{"compound": "Al2Se3S2", "space_group": "Cm", "system": "-2% uniaxial strain along [010]", "method": "DFT-r2SCAN", "hole mass (harmonic mean over directions) [m_e]": 1.972, "energy relative to the unstrained cell [meV/atom]": 2.925, "uniaxial stress, positive in tension [GPa]": -1.913}
{"compound": "BeCN2", "space_group": "I-42d", "system": "-0.75% (001) biaxial strain", "method": "WC", "theoretical smallest direct gap [eV]": 4.451}
{"compound": "orthorhombic lanthanum indium oxide", "system": "(001)-plane biaxial strain: +2.4%, cell clamped out of plane", "method": "DFT-PBEsol", "mean electron mass [m_e]": 0.46}
{"compound": "LaAlF6", "space_group": "Fm-3m", "system": "-2% uniaxial deformation along [110]", "method": "rSCAN", "remark": "doubtful", "hole mass (harmonic mean over directions) [m_e]": 5.720}
{"compound": "Ti2TaMoNi2", "space_group": "P4mm", "method": "PET-OMat-S (machine-learned potential)", "elastic constant C44 [GPa]": 26.57, "Poisson's ratio (Hill average)": 0.386, "longitudinal speed of sound in a polycrystal [km/s]": 4.852, "transverse speed of sound in a polycrystal [km/s]": 2.092, "elastic Debye temperature [K]": 287.5}
{"compound": "TaCo4Al5", "space_group": "P4/mmm", "method": "vdW-DF2", "density of states within about 0.2 eV of the Fermi level [states/eV per atom]": 0.550}
{"compound": "Sn2GeSeTe2", "space_group": "P3m1", "system": "-1% (0001) biaxial strain", "method": "DFT-HSE06", "theoretical smallest direct gap [eV]": 0.579, "energy relative to the unstrained cell [meV/atom]": 1.435, "mean in-plane stress, positive in tension [GPa]": -0.777}
{"compound": "GeNH6F", "space_group": "R3m", "method": "HSE06+D3", "mean electron mass [m_e]": 0.59}